Simulation summary

A Zn atom (bonded to 4 O; 3.97 Å from the defect) at an O vacancy holding one H (charge +1; as H on metal; the missing O was bonded to 1 In, 1 Ga and 2 Zn; nearest metals Ga at 2.0 Å, Zn at 2.2 Å, Zn at 2.4 Å, In at 3.0 Å and Ga at 3.1 Å) in amorphous form of InGaZnO<sub>4</sub> was studied in r2SCAN (remark: not checked against measurements; a learned potential made the glass; without the cell's charged background, about 0.2 eV higher per unit of positive charge; with the core hole its sign may differ), where its initial-state Zn 1s binding-energy shift (relative to its element's mean in the defect-free film) equals -0.23 eV and its initial-state Zn 1s binding-energy shift (relative to the same atom without the defect) equals 0.27 eV.